Simulation summary

KCaTa2O6 in Pmn21 was studied in DFT (r2SCAN), where its width of the clear window above the lowest plasmon equals 3.03 eV, its width of the hyperbolic range of photon energy equals 0.00 eV, its chroma C* equals 29, its lightness L* equals 17, its redness a* equals 19 and its yellowness b* equals -22.

NiSrH3 in P63/mmc, No. 194 was studied in DFT (r2SCAN), where its width of the clear window above the lowest plasmon equals 0.00 eV, its chroma C* equals 9, its lightness L* equals 61, its redness a* equals -9, its yellowness b* equals -2 and its least plasma energy over polarisations equals 1.17 eV.

Sc4CaO6 in Cmcm, No. 63 was studied in DFT (r2SCAN), where its width of the clear window above the lowest plasmon equals 2.85 eV, its width of the hyperbolic range of photon energy equals 0.69 eV, its chroma C* equals 87, its lightness L* equals 68, its redness a* equals 27 and its yellowness b* equals 83.

Within DFT (r2SCAN), Ti5HfN6 in C2/m, No. 12 is found to have a width of the clear window above the lowest plasmon of 0.00 eV, a width of the hyperbolic range of photon energy of 0.00 eV, a chroma C* of 50, a lightness L* of 89, a redness a* of -7 and a yellowness b* of 50.

Within r²SCAN+rVV10, Li4CuZnGe2 in P-4m2 is found to have a width of the clear window above the lowest plasmon of 0.28 eV, a width of the hyperbolic range of photon energy of 0.00 eV, a chroma C* of 21, a lightness L* of 58, a redness a* of -9 and a yellowness b* of -19.

Within DFT (r2SCAN), Ti9AlMg2N12 in P-3m1, No. 164 is found to have a width of the clear window above the lowest plasmon of 0.00 eV, a width of the hyperbolic range of photon energy of 0.00 eV, a chroma C* of 25, a lightness L* of 49, a redness a* of 23 and a yellowness b* of -10.

Sc6LuSe8 in Fm-3m, No. 225 was studied in DFT (r2SCAN), where its width of the clear window above the lowest plasmon equals 0.00 eV, its width of the hyperbolic range of photon energy equals 0.00 eV, its chroma C* equals 36, its lightness L* equals 35, its redness a* equals 17 and its yellowness b* equals -32.

Within r²SCAN+rVV10, Sc2HfSe6 in P-31m is found to have a width of the clear window above the lowest plasmon of 0.00 eV, a width of the hyperbolic range of photon energy of 0.00 eV, a chroma C* of 18, a lightness L* of 53, a redness a* of -1 and a yellowness b* of -18.

Li4SiSb3 in Im-3m, No. 229 was studied in DFT (r2SCAN), where its width of the clear window above the lowest plasmon equals 0.07 eV, its width of the hyperbolic range of photon energy equals 0.00 eV, its chroma C* equals 1, its lightness L* equals 98, its redness a* equals 0.00 and its yellowness b* equals 1.

Within DFT (r2SCAN), Sc3La2O7 in C2/m, No. 12 is found to have a width of the clear window above the lowest plasmon of 3.57 eV, a width of the hyperbolic range of photon energy of 0.33 eV, a chroma C* of 12, a lightness L* of 31, a redness a* of -2 and a yellowness b* of -12.

Ta2In3O6 in P63/mcm, No. 193 was studied in r²SCAN+rVV10, where its width of the clear window above the lowest plasmon equals 0.19 eV, its width of the hyperbolic range of photon energy equals 3.03 eV, its chroma C* equals 5, its lightness L* equals 80, its redness a* equals 2 and its yellowness b* equals 5.

Within DFT (r2SCAN), NaCa3Nb4O12 in Pm is found to have a width of the clear window above the lowest plasmon of 2.59 eV, a width of the hyperbolic range of photon energy of 0.00 eV, a chroma C* of 44, a lightness L* of 24, a redness a* of 43 and a yellowness b* of -8.

Within DFT (r2SCAN), YCa2C6 in C2/m, No. 12 is found to have a width of the clear window above the lowest plasmon of 1.38 eV, a width of the hyperbolic range of photon energy of 0.74 eV, a chroma C* of 41, a lightness L* of 41, a redness a* of 34 and a yellowness b* of 23.

Sr4Ca2V5MoO18 in P4/mmm was studied in DFT (r2SCAN), where its width of the clear window above the lowest plasmon equals 1.18 eV, its width of the hyperbolic range of photon energy equals 0.18 eV, its chroma C* equals 28, its lightness L* equals 35, its redness a* equals 21 and its yellowness b* equals -17.

Within DFT (r2SCAN), TiNb3O8 in P-4m2 is found to have a width of the clear window above the lowest plasmon of 2.21 eV, a width of the hyperbolic range of photon energy of 0.26 eV, a chroma C* of 45, a lightness L* of 47, a redness a* of 36 and a yellowness b* of 27.

Within DFT (r2SCAN), Ba5O4 in I4/mmm, No. 139 is found to have a width of the clear window above the lowest plasmon of 0.00 eV, a width of the hyperbolic range of photon energy of 0.13 eV, a chroma C* of 26, a lightness L* of 46, a redness a* of 19 and a yellowness b* of 18.

Within r²SCAN+rVV10, AgCuCdAlSe4 in I-4 is found to have a width of the clear window above the lowest plasmon of 0.78 eV, a width of the hyperbolic range of photon energy of 0.00 eV, a chroma C* of 11, a lightness L* of 44, a redness a* of 1 and a yellowness b* of -11.

Within DFT (r2SCAN), TiLiO2 in I41/amd, No. 141 is found to have a width of the clear window above the lowest plasmon of 2.32 eV, a chroma C* of 63, a lightness L* of 77, a redness a* of 5, a yellowness b* of 63 and a least plasma energy over polarisations of 1.73 eV.

Within r²SCAN+rVV10, Ta3CuCa2N6 in R-3m, No. 166 is found to have a width of the clear window above the lowest plasmon of 0.09 eV, a width of the hyperbolic range of photon energy of 0.00 eV, a chroma C* of 9, a lightness L* of 61, a redness a* of -8 and a yellowness b* of 2.

Ba4PbBi3O12 in R-3 was studied in DFT (r2SCAN), where its width of the clear window above the lowest plasmon equals 0.71 eV, its width of the hyperbolic range of photon energy equals 0.00 eV, its chroma C* equals 18, its lightness L* equals 34, its redness a* equals -6 and its yellowness b* equals -17.

Within DFT (r2SCAN), La2BiO2 in I4/mmm is found to have a width of the clear window above the lowest plasmon of 0.61 eV, a width of the hyperbolic range of photon energy of 1.66 eV, a chroma C* of 29, a lightness L* of 45, a redness a* of 27 and a yellowness b* of -11.

Bi2BaKO6 in Fm-3m, No. 225 was studied in r²SCAN+rVV10, where its width of the clear window above the lowest plasmon equals 0.43 eV, its width of the hyperbolic range of photon energy equals 0.00 eV, its chroma C* equals 14, its lightness L* equals 34, its redness a* equals -10 and its yellowness b* equals -9.

Bi2La5O6 in I4/mmm, No. 139 was studied in DFT (r2SCAN), where its width of the clear window above the lowest plasmon equals 0.90 eV, its width of the hyperbolic range of photon energy equals 1.65 eV, its chroma C* equals 34, its lightness L* equals 42, its redness a* equals 33 and its yellowness b* equals -3.

TaMgN2 in R-3m, No. 166 was studied in DFT (r2SCAN), where its width of the clear window above the lowest plasmon equals 0.45 eV, its width of the hyperbolic range of photon energy equals 1.03 eV, its chroma C* equals 46, its lightness L* equals 58, its redness a* equals 45 and its yellowness b* equals 10.